Computed values

- MgZr2TiBi2 (Immm, no. 71), +2% biaxial strain in the (001) plane, other dimensions held: PBE DOS within ~0.2 eV of EF 0.697 states/eV per atom, strain energy Es 9.276 meV per atom, mean in-plane normal stress in the tension-positive convention 3.117 GPa
- Ga2SeS (P-6m2, no. 187), -2.4% biaxial strain in the (0001) plane: LDA harmonic mean of the directional hole effective masses 0.333 m_0, strain energy Es 12.02 meV per atom, mean in-plane normal stress in the tension-positive convention -3.570 GPa